First-principles data

Crystal, Symmetry, System, Method, Remark, Lowest energy change on exchanging the positions of two dissimilar atoms [eV]
TbMoSi, Pmmn, elements: metals, DFT-r2SCAN, -, 2.84
Ca2GdTaO6, P2_1, elements: metals, DFT-r2SCAN, -, 0.26
BaBi4Ti4O15, Cmc21, elements: metals, r2SCAN+U, -, 0.13
YNi, Cmcm, elements: metals, DFT-r2SCAN, another defect is cheaper, 4.29
BaAl4, I4/mmm, -, DFT-r2SCAN, another defect is cheaper, 4.18
AgCdVO4, Pnma, elements: metals, DFT-r2SCAN, -, 0.62
Lu3Ni25, P3m1, elements: metals, DFT-r2SCAN, -, 0.42
Y4N2Te3, C2/m, elements: metals, DFT-r2SCAN, another defect is cheaper, 6.96
Y3Cu3Sb4, I-43d, elements: metals, r2SCAN+rVV10, another defect is cheaper, 5.16
Zn4Po3Se, I-42m, elements: metals, DFT-r2SCAN, -, 3.96
BaAg2SiS4, I-42m, elements: metals, DFT-HSE06, -, 1.58
HgSb2O6, P-31m, elements: metals, r2SCAN+rVV10, -, 4.88
KSnO(AsO4), Pna21, -, DFT-r2SCAN, -, 2.56
Heusler Co2ZrAl, -, elements: metals, DFT-r2SCAN, -, 2.13
Li6AcSb3, R-3m, -, r2SCAN+rVV10, -, 2.42
D019 Co3Pt, -, -, DFT-r2SCAN, -, 0.81
Ba2TbGaSe5, Cmc2_1, elements: metals, DFT-HSE06, -, 1.37
Cd2TeS, P-4m2, elements: metals, DFT-HSE06, -, 3.44
BaThAlP3, Pnma, elements: metals, DFT-r2SCAN, -, 1.54
Ba2LuGaSe5, Cmc21, elements: metals, DFT-HSE06, -, 1.36
Fe2CoAl8, C2/m, -, DFT-r2SCAN, -, 0.27
NaBaZrSbO6, P4/nmm, elements: metals, DFT-r2SCAN, -, 0.13
Ti3Si2, P4/mbm, elements: metals, DFT-r2SCAN, -, 3.71
magnesium indate, P4_122, elements: metals, DFT-r2SCAN, -, 0.27
Ho4HgS2, Cmcm, -, DFT-r2SCAN, -, 3.46
MoCo2Zn, Fm-3m, elements: metals, DFT-r2SCAN, -, 0.68
RbHfAsS, R3m, -, DFT-r2SCAN, -, 3.42
Li15Au4, I-43d, -, DFT-r2SCAN, -, 0.74
OsAsP, P2_12_12_1, -, DFT-r2SCAN, -, 6.25
Ni14GaSb, P4/mmm, -, DFT-r2SCAN, -, -0.07
IrSn2, Cmce, elements: metals, DFT-r2SCAN, -, 3.15
LaAsS, Pnma, elements: metals, r2SCAN+rVV10, -, 4.77